Computed values

low-density a-InGaZnO4 (ρ = 5.53 g/cm³), O atom (bonded to 2 In, 1 Ga and 1 Zn at 1.90 to 2.40 Å), defect-free, melt-quenched sample 1 by r²SCAN (remark: such values missed their lab check; a learned potential made the glass) → C_Q(¹⁷O) 2.89 MHz, quadrupolar asymmetry 0.74